First-principles data

compound & symmetry & method & result \\
\hline
trigonal CsLaCdCl$_{6}$ & P312, no. 149 & MACE-MPA-0 (machine-learned potential) & lowest optical phonon frequency at Γ (imaginary shown as negative) 36.41 1/cm \\
monoclinic Mg$_{3}$La$_{2}$LuN$_{3}$O$_{3}$ & C2/m, no. 12 & HSE06 & V/N 14.3 Å³/atom \\